YNi2(111)/Ru(0001) interface, fit 2 | r2SCAN+rVV10 | shortest distance across 2.44 Å
Ga0.625Al0.375As/Al0.375Ga0.625As0.6875P0.3125 heterojunction (substrate: AlAs(001)) | HSE06 + spin-orbit coupling | electron barrier from the first layer into the second -0.0179 eV | hole barrier from the first layer into the second 0.0797 eV | computed first layer's gap 1.79 eV | computed second layer's gap 1.85 eV
V(100)/PdHg(101) interface, fit 2 | r2SCAN+rVV10 | work of separation 3.18 J/m² | shortest distance across 2.52 Å | contact potential -0.808 eV
I4/mmm Sr2ZnN2(001) on R-3m Sb2Te3(0001) | r2SCAN+rVV10 with HSE06 band edges | valence offset (film less substrate) 0.171 eV | conduction offset (film less substrate) 1.58 eV
CaCu6Ge2 [#123], (113) facet | r2SCAN | work function 4.2 eV
silicon monotelluride (SiTe) [#36] | HSE06 with spin-orbit coupling where it matters, over all directions | electron effective mass 0.26 electron masses
Rh(110) contact on cubic ZnS(110) | r2SCAN+rVV10 with HSE06 band edges (remark: this method failed a lab check: a barrier's change between two metals on one substrate) | electron barrier 1.54 eV | hole barrier 1.87 eV
RbLuO2(0001)/CrGeTe3(0001) | r2SCAN+rVV10 with HSE06 band edges | valence offset (film less substrate) -0.416 eV
Cu(111)/Ag2ZnSiS4(010) interface | r2SCAN+rVV10 | shortest distance across 2.29 Å | interface dipole -0.0378 eV
SrF2(110)/AlInN2(100) [wurtzite (11-20)] | r2SCAN+rVV10 with HSE06 band edges | valence offset (film less substrate) -4.47 eV | conduction offset (film less substrate) 2.08 eV
P4/nmm LaSF(001) on P42/nmc HgI2(001) | r2SCAN+rVV10 | work of separation 0.218 J/m² | shortest distance across 3.54 Å | interface dipole 0.367 eV
In(101)/MgTiO3(0001) interface | r2SCAN+rVV10 (remark: this method failed a lab check: work of separation) | work of separation 0.614 J/m²
Ge(110) covered by Yb | r2SCAN with HSE06 band edges | electron barrier 0.506 eV | hole barrier 0.147 eV
cubic La2O3(110)/perovskite CaSnO3(001) interface | r2SCAN+rVV10 | work of separation 1.82 J/m² | shortest distance across 2.07 Å | interface dipole -2.07 eV
CaTe(100)/CuAlS2(110) | r2SCAN+rVV10 with HSE06 band edges | valence offset (film less substrate) 0.663 eV | conduction offset (film less substrate) -0.448 eV
Im-3m W(110) on P42/mnm Ti2N(110) | r2SCAN+rVV10 | work of separation 4.19 J/m² | shortest distance across 2.45 Å | contact potential 1.56 eV
Pt(110) contact on Bi2O2Se(103) | r2SCAN+rVV10 with HSE06 band edges (remark: this method failed a lab check: a barrier's change between two metals on one substrate) | electron barrier 0.0122 eV | hole barrier 0.936 eV
I4/mcm Ta5Si3(101) on P63/mmc K3P(10-10) | r2SCAN+rVV10 with HSE06 band edges (remark: this method failed a lab check: a barrier's change between two metals on one substrate) | electron barrier -0.00270 eV | hole barrier 0.876 eV
ZrNiAl [#189], (11-20) facet, spin-paired calculation | r2SCAN | surface energy 2.1 J/m²
Mg(0001) on NbN(001) (rock salt structure) | r2SCAN+rVV10 | work of separation 1.44 J/m² | work of adhesion (at most twice the metal's surface energy) 1.33 J/m² | contact angle 0 degrees | spacing 2.04 Å
Sb2Te2Se(0001)/InP(111)A, fit 2 | r2SCAN+rVV10 with HSE06 band edges | valence offset (film less substrate) -0.219 eV | conduction offset (film less substrate) -1.39 eV
hexagonal C(0001) contact on In4Se3(010) | r2SCAN+rVV10 with HSE06 band edges (remark: this method failed a lab check: a barrier's change between two metals on one substrate) | electron barrier 0.245 eV | hole barrier 0.378 eV
RuTe2(110)/hexagonal MoTe2(0001), fit 2 | r2SCAN+rVV10 with HSE06 band edges | valence offset (film less substrate) -0.203 eV | conduction offset (film less substrate) -0.710 eV
LaRu2(111)/Ag(111) interface | r2SCAN+rVV10 | work of separation 2.03 J/m² | shortest distance across 2.77 Å | contact potential -1.71 eV